Computed values

HSE predicts that K5AgO2Se (space group P4/mmm, #123) has an electron effective mass m* of 0.58 m₀. GGA-PBEsol predicts that NaLiCrO4 (space group I-4, #82) has an electron effective mass m* of 5.71 m₀. GGA-PBEsol predicts that Sn2TiO4 (space group P4_2/mbc, #135) (uniaxial strain ε = +3% along [110]) has an electron effective mass m* of 1.14 m₀. r²SCAN gives Ta2O5 (space group Pbam) (+1% uniaxial strain along [100]) an electron effective mass m* of 0.72 m₀. GGA-PBEsol gives SrMg2Sb2O8 (space group P-3, #147) (constrained to the SrMg2P2O8 lattice) an electron effective mass m* of 0.45 m₀. BEEF-vdW gives Cs2CrOBr5 (space group I4mm, #107) (remark: doubtful) an electron effective mass m* of 7.22 m₀. N12 gives C7H7NO3Se (space group P-1) (remark: doubtful) an electron effective mass m* of 3.56 m₀. GGA-PBEsol predicts that LuCuO2 (space group R-3m, #166) has an electron effective mass m* of 0.65 m₀. r2SCAN+D4 predicts that β-gallium monosulfide (uniaxial strain ε = -0.75% along [11-20]) has an electron effective mass m* of 0.48 m₀. LDA predicts that palmierite-type strontium orthovanadate (+2% biaxial (10-10) strain at constant perpendicular cell length) (remark: doubtful) has an electron effective mass m* of 1.80 m₀. HSE06+D3 gives SnH4 (space group I-43m) (remark: doubtful: two programs disagree under rev-vdW-DF2) an electron effective mass m* of 0.95 m₀. MS0 predicts that RbNa2AgO2 (space group I4/mmm, #139) (remark: doubtful) has an electron effective mass m* of 0.74 m₀.